We ran HSE06 on Ir1 V4 (space group C2/m) and found that its lowest zone-center optical phonon frequency (negative if imaginary) is 152.1 cm⁻¹. When V2Co (space group Fmmm) is calculated with PET-OMat-S (machine-learned potential) (remark: doubtful: it relaxed to a cell whose proportions differ from the given one's by over 8%), the lowest zone-center optical phonon frequency (negative if imaginary) is 142.7 cm⁻¹. We ran r2SCAN on A15 V<sub>3</sub>Sn (-0.5% uniaxial strain along [110]) and found that its lowest zone-center optical phonon frequency (negative if imaginary) is 92.75 cm⁻¹. We ran PBEsol on RbScHgBr6 (space group P312) and found that its lowest zone-center optical phonon frequency (negative if imaginary) is 23.25 cm⁻¹, its mean electronic dielectric constant ε<sub>∞</sub> is 3.682, its static refractive index n(0) averaged over directions is 1.919 and its birefringence (n<sub>e</sub> − n<sub>o</sub>) is -0.280.